Simulation summary

Within HSE06 ΔSCF on r2SCAN geometries, C replacing O adjacent to Sr replacing Hf in monoclinic HfO2 (space group P21/c) (charge +2, on the O site with 3 Hf at 2.04 to 2.14 Å, atom: Sr with 7 O at 2.27 to 3.00 Å, part of the defect) (remark: such values missed their lab check, which had only other elements) is found to have a Sr 3d core-level binding energy shift relative to substitutional Sr on the Hf site in charge state -2 of 2.33 eV.